An O atom (bonded to 2 In, 1 Ga and 1 Zn; 3.42 Å from the defect) at interstitial H (charge +1; as a hydroxyl; nearest metals In at 2.6 Å, In at 2.7 Å, Ga at 3.0 Å, Ga at 3.1 Å and Zn at 3.1 Å) in reduced-density amorphous InGaZnO4 (ρ = 5.24 g cm⁻³) was studied in DFT (r2SCAN) (remark: such values missed their lab check; a learned potential made the glass), where its quadrupole coupling C_Q of ¹⁷O equals -2.51 MHz and its field-gradient asymmetry η equals 0.87.